Computed values

r²SCAN + spin-orbit coupling predicts that ScFeC2 in Amm2 has a magnetic anisotropy constant K of 0.17 MJ/m³ and a magnetocrystalline energy of 0.045 meV per magnetic atom.